DFT results

Q: What does r²SCAN give for SrAg6P2 (P4/mmm)?
A: The shear modulus is 29.8 GPa, the modulus of elasticity in tension is 79.8 GPa, the negative ratio of transverse to axial strain is 0.34, the density ρ is 7.84 g cm⁻³, the B is 83.5 GPa and the universal anisotropic index is 0.18.

Task: estimate the r²SCAN result for CaLaIrO6 (No. 163).
Answer: shear modulus 41.4 GPa, modulus of elasticity in tension 110 GPa, negative ratio of transverse to axial strain 0.33, density ρ 5.90 g cm⁻³, B 102 GPa and universal anisotropic index 0.85